Computed values

amorphous phase of In-Ga-Zn-O with 1:4:1 cation stoichiometry, O atom (neighbours Ga at 1.95 Å (which has 3 O), Ga at 1.96 Å (4 O), In at 2.20 Å (5 O), Zn at 2.20 Å (5 O); 2.54 Å from the defect) at an O vacancy (charge +1; the missing O was bonded to 1 In, 2 Ga and 1 Zn; nearest metals Ga at 1.7 Å, Zn at 2.0 Å, Ga at 2.3 Å, In at 2.4 Å and Ga at 3.5 Å); HSE06 on r2SCAN geometries (remark: not checked against measurements; a learned potential made the glass; this form is never the stable one in HSE06); isotropic ¹⁷O hyperfine coupling -55.1 MHz; principal ¹⁷O hyperfine value (smallest in size) -43.4 MHz; principal ¹⁷O hyperfine value (middle in size) -43.7 MHz; principal ¹⁷O hyperfine value (largest in size) -78.2 MHz
amorphous phase of In-Ga-Zn-O with 1:2:1 cation stoichiometry, O atom (neighbours Ga at 1.91 Å (which has 3 O), In at 2.16 Å (6 O), In at 2.26 Å (5 O); 2.95 Å from the defect) at an O vacancy (charge +1; the missing O was bonded to 1 In, 2 Ga and 1 Zn; nearest metals Ga at 1.8 Å, In at 1.9 Å, Ga at 2.5 Å, Zn at 2.6 Å and Ga at 3.8 Å); HSE06 on r2SCAN geometries (remark: not checked against measurements; a learned potential made the glass; this form is never the stable one in HSE06); isotropic ¹⁷O hyperfine coupling -51.8 MHz; principal ¹⁷O hyperfine value (smallest in size) -38.2 MHz; principal ¹⁷O hyperfine value (middle in size) -38.6 MHz; principal ¹⁷O hyperfine value (largest in size) -78.5 MHz
amorphous oxide of Ga and Zn in the atomic ratio 1:5, O atom (neighbours Ga at 1.84 Å (which has 3 O), Ga at 1.87 Å (4 O), Zn at 1.97 Å (4 O); 3.18 Å from the defect) at an O vacancy holding one H (charge 0; as H on metal; the missing O was bonded to 1 Ga and 2 Zn; nearest metals Zn at 1.8 Å, Zn at 2.1 Å, Zn at 2.7 Å, Zn at 2.8 Å and Ga at 2.8 Å); LAK on r2SCAN geometries (remark: not checked against measurements; a learned potential made the glass; the structure isn't a minimum in HSE06; this form is never the stable one in HSE06); isotropic ¹⁷O hyperfine coupling -61.6 MHz; principal ¹⁷O hyperfine value (smallest in size) -45.5 MHz; principal ¹⁷O hyperfine value (middle in size) -45.8 MHz; principal ¹⁷O hyperfine value (largest in size) -93.3 MHz
amorphous In-Zn oxide (In:Zn = 1:3), O atom (neighbours Zn at 1.94 Å (which has 3 O), Zn at 2.06 Å (4 O), In at 2.11 Å (5 O), In at 2.22 Å (5 O); 2.9 Å from the defect) at an O vacancy (charge +1; the missing O was bonded to 1 In and 3 Zn; nearest metals Zn at 1.9 Å, Zn at 2.0 Å, Zn at 2.4 Å, In at 2.6 Å and Zn at 3.1 Å); LAK on r2SCAN geometries (remark: not checked against measurements; a learned potential made the glass; it may ionize in a larger cell; this form is never the stable one in HSE06); isotropic ¹⁷O hyperfine coupling -48.8 MHz; principal ¹⁷O hyperfine value (smallest in size) -42.4 MHz; principal ¹⁷O hyperfine value (middle in size) -42.9 MHz; principal ¹⁷O hyperfine value (largest in size) -61.0 MHz
amorphous oxide of Ga and Zn in the atomic ratio 1:1, O atom (neighbours Ga at 1.80 Å (which has 3 O), Zn at 1.87 Å (4 O), Zn at 1.94 Å (4 O); 1.63 Å from the defect) at an O vacancy (charge +1; the missing O was bonded to 1 Ga and 2 Zn; nearest metals Ga at 1.5 Å, Zn at 2.1 Å, Zn at 2.2 Å, Ga at 2.9 Å and Ga at 3.2 Å); LAK on r2SCAN geometries (remark: not checked against measurements; a learned potential made the glass; this form is never the stable one in HSE06); isotropic ¹⁷O hyperfine coupling -61.4 MHz; principal ¹⁷O hyperfine value (smallest in size) -48.9 MHz; principal ¹⁷O hyperfine value (middle in size) -49.3 MHz; principal ¹⁷O hyperfine value (largest in size) -85.9 MHz
amorphous InGaZnO4 (cooled at 3 K/ps), O atom (neighbours Ga at 1.83 Å (which has 4 O), Zn at 1.87 Å (3 O), In at 2.16 Å (4 O); 2.63 Å from the defect) at an O vacancy holding two H (charge +1; as H2; the missing O was bonded to 1 In, 1 Ga and 1 Zn; nearest metals In at 2.1 Å, Zn at 2.4 Å, Zn at 2.9 Å, Ga at 3.0 Å and Ga at 3.2 Å); LAK on r2SCAN geometries (remark: not checked against measurements; a learned potential made the glass; it may ionize in a larger cell; this form is never the stable one in HSE06); isotropic ¹⁷O hyperfine coupling -97.0 MHz; principal ¹⁷O hyperfine value (smallest in size) -90.0 MHz; principal ¹⁷O hyperfine value (middle in size) -90.0 MHz; principal ¹⁷O hyperfine value (largest in size) -111 MHz
amorphous phase of In-Ga-Zn-O with 3:1:2 cation stoichiometry, O atom (neighbours Zn at 1.97 Å (which has 4 O), Zn at 2.02 Å (5 O), In at 2.13 Å (3 O), Ga at 2.13 Å (5 O); 3.03 Å from the defect) at an O vacancy (charge +1; the missing O was bonded to 1 In, 2 Ga and 1 Zn; nearest metals In at 1.8 Å, Ga at 2.1 Å, Zn at 2.1 Å, Ga at 2.2 Å and In at 3.8 Å); HSE06 on r2SCAN geometries (remark: not checked against measurements; a learned potential made the glass; it may ionize in a larger cell; this form is never the stable one in HSE06); isotropic ¹⁷O hyperfine coupling -47.8 MHz; principal ¹⁷O hyperfine value (smallest in size) -36.8 MHz; principal ¹⁷O hyperfine value (middle in size) -36.9 MHz; principal ¹⁷O hyperfine value (largest in size) -69.6 MHz
amorphous oxide of In and Zn in the atomic ratio 5:1, O atom (neighbours In at 2.04 Å (which has 5 O), In at 2.07 Å (3 O), In at 2.13 Å (5 O); 2.86 Å from the defect) at an O vacancy (charge +1; the missing O was bonded to 1 In and 2 Zn; nearest metals In at 1.7 Å, Zn at 2.1 Å, Zn at 2.7 Å, In at 3.6 Å and In at 3.6 Å); r2SCAN (remark: not checked against measurements; a learned potential made the glass; this form is never the stable one in HSE06); isotropic ¹⁷O hyperfine coupling -40.1 MHz; principal ¹⁷O hyperfine value (smallest in size) -30.0 MHz; principal ¹⁷O hyperfine value (middle in size) -30.3 MHz; principal ¹⁷O hyperfine value (largest in size) -60.2 MHz
amorphous oxide of Ga and Zn in the atomic ratio 1:2, O atom (neighbours Zn at 1.92 Å (which has 3 O), Zn at 1.93 Å (4 O), Zn at 1.96 Å (4 O), Zn at 2.05 Å (5 O); 3.56 Å from the defect) at an O vacancy (charge +1; the missing O was bonded to 1 Ga and 3 Zn; nearest metals Zn at 2.0 Å, Zn at 2.1 Å, Zn at 2.3 Å, Zn at 3.0 Å and Ga at 3.0 Å); LAK on r2SCAN geometries (remark: not checked against measurements; a learned potential made the glass; this form is never the stable one in HSE06); isotropic ¹⁷O hyperfine coupling -36.2 MHz; principal ¹⁷O hyperfine value (smallest in size) -27.7 MHz; principal ¹⁷O hyperfine value (middle in size) -27.8 MHz; principal ¹⁷O hyperfine value (largest in size) -53.0 MHz
amorphous In-Ga-Zn oxide (In:Ga:Zn = 4:1:1), O atom (neighbours In at 2.11 Å (which has 4 O), In at 2.11 Å (5 O), In at 2.24 Å (5 O); 2.19 Å from the defect) at an O vacancy holding one H (charge 0; as H on metal; the missing O was bonded to 2 In, 1 Ga and 1 Zn; nearest metals Zn at 1.9 Å, In at 1.9 Å, Zn at 2.7 Å, In at 2.7 Å and In at 3.5 Å); r2SCAN (remark: not checked against measurements; a learned potential made the glass; it may ionize in a larger cell; this form is never the stable one in HSE06); isotropic ¹⁷O hyperfine coupling -55.1 MHz; principal ¹⁷O hyperfine value (smallest in size) -37.0 MHz; principal ¹⁷O hyperfine value (middle in size) -37.4 MHz; principal ¹⁷O hyperfine value (largest in size) -91.0 MHz
amorphous In-Ga-Zn oxide (In:Ga:Zn = 1:1:2), O atom (neighbours Zn at 1.93 Å (which has 4 O), In at 2.09 Å (6 O), In at 2.22 Å (6 O); 3.24 Å from the defect) at an O vacancy (charge +1; the missing O was bonded to 1 In and 2 Zn; nearest metals Zn at 1.9 Å, In at 2.0 Å, Zn at 2.4 Å, Zn at 2.8 Å and In at 3.4 Å); LAK on r2SCAN geometries (remark: not checked against measurements; a learned potential made the glass; this form is never the stable one in HSE06); isotropic ¹⁷O hyperfine coupling -43.2 MHz; principal ¹⁷O hyperfine value (smallest in size) -32.5 MHz; principal ¹⁷O hyperfine value (middle in size) -32.7 MHz; principal ¹⁷O hyperfine value (largest in size) -64.5 MHz
amorphous oxide of In and Zn in the atomic ratio 1:1, O atom (neighbours In at 2.13 Å (which has 5 O), In at 2.14 Å (6 O), In at 2.18 Å (4 O), Zn at 2.23 Å (4 O); 2.82 Å from the defect) at an O vacancy (charge +1; the missing O was bonded to 3 In and 1 Zn; nearest metals In at 2.1 Å, In at 2.5 Å, Zn at 2.6 Å, In at 2.9 Å and Zn at 3.4 Å); r2SCAN (remark: not checked against measurements; a learned potential made the glass; it may ionize in a larger cell; this form is never the stable one in HSE06); isotropic ¹⁷O hyperfine coupling -65.1 MHz; principal ¹⁷O hyperfine value (smallest in size) -54.5 MHz; principal ¹⁷O hyperfine value (middle in size) -54.6 MHz; principal ¹⁷O hyperfine value (largest in size) -86.2 MHz
amorphous oxide of In and Ga in the atomic ratio 1:2, O atom (neighbours Ga at 1.86 Å (which has 3 O), Ga at 1.89 Å (4 O), In at 2.20 Å (6 O); 3.07 Å from the defect) at an O vacancy (charge +1; the missing O was bonded to 4 Ga; nearest metals Ga at 1.9 Å, Ga at 2.3 Å, Ga at 2.3 Å, Ga at 2.4 Å and Ga at 3.2 Å); r2SCAN (remark: not checked against measurements; a learned potential made the glass; this form is never the stable one in HSE06); isotropic ¹⁷O hyperfine coupling -32.2 MHz; principal ¹⁷O hyperfine value (smallest in size) -19.6 MHz; principal ¹⁷O hyperfine value (middle in size) -19.8 MHz; principal ¹⁷O hyperfine value (largest in size) -57.2 MHz
amorphous oxide of Ga and Zn in the atomic ratio 2:1, O atom (neighbours Ga at 1.84 Å (which has 3 O), Ga at 1.87 Å (4 O), Zn at 1.91 Å (4 O); 2.87 Å from the defect) at an O vacancy (charge +1; the missing O was bonded to 2 Ga and 1 Zn; nearest metals Ga at 1.7 Å, Ga at 1.8 Å, Zn at 2.2 Å, Zn at 3.0 Å and Ga at 3.0 Å); HSE06 on r2SCAN geometries (remark: not checked against measurements; a learned potential made the glass; this form is never the stable one in HSE06); isotropic ¹⁷O hyperfine coupling -33.0 MHz; principal ¹⁷O hyperfine value (smallest in size) -23.2 MHz; principal ¹⁷O hyperfine value (middle in size) -23.6 MHz; principal ¹⁷O hyperfine value (largest in size) -52.1 MHz
a-Ga$_2$O$_3$, O atom (neighbours Ga at 1.83 Å (which has 4 O), Ga at 1.85 Å (4 O), Ga at 1.99 Å (4 O); 2.99 Å from the defect) at an O vacancy holding one H (charge 0; as H on metal; the missing O was bonded to 3 Ga; nearest metals Ga at 1.9 Å, Ga at 2.0 Å, Ga at 2.4 Å, Ga at 3.4 Å and Ga at 3.6 Å); HSE06 on r2SCAN geometries (remark: not checked against measurements; a learned potential made the glass; it may ionize in a larger cell; this form is never the stable one in HSE06); isotropic ¹⁷O hyperfine coupling -204 MHz; principal ¹⁷O hyperfine value (smallest in size) -198 MHz; principal ¹⁷O hyperfine value (middle in size) -199 MHz; principal ¹⁷O hyperfine value (largest in size) -216 MHz
amorphous phase of In-Ga-Zn-O with 5:1:6 cation stoichiometry, O atom (neighbours Zn at 1.91 Å (which has 4 O), Zn at 1.97 Å (4 O), Zn at 2.01 Å (5 O), In at 2.30 Å (6 O); 2.37 Å from the defect) with the most spin in its sphere at interstitial H (charge 0; as H on metal; nearest metals Zn at 1.6 Å, Zn at 1.8 Å, Zn at 2.4 Å, Zn at 3.2 Å and Zn at 3.3 Å); HSE06 on r2SCAN geometries (remark: a learned potential made the glass; the structure isn't a minimum in HSE06; this form is never the stable one in HSE06); isotropic ¹⁷O hyperfine coupling -30.0 MHz; principal ¹⁷O hyperfine value (smallest in size) 19.0 MHz; principal ¹⁷O hyperfine value (middle in size) 20.0 MHz; principal ¹⁷O hyperfine value (largest in size) -129 MHz